| Formula | Space group | System | Method | Remark | Binding-energy shift of the Sn 3d photoemission peak from its position in the defect-free material [eV] |
|---|---|---|---|---|---|
| rutile tin dioxide | P4$_2$/mnm | Sn-site Zn neighboring a missing O atom (Zn$_\text{Sn}$–V$_\text{O}$), charge 0, atom: Sn with 5 O at 1.95 to 2.04 Å, 2.3 Å from the defect | PBEsol ΔSCF on r2SCAN geometries | such values missed their lab check, which had only other elements | 0.52 |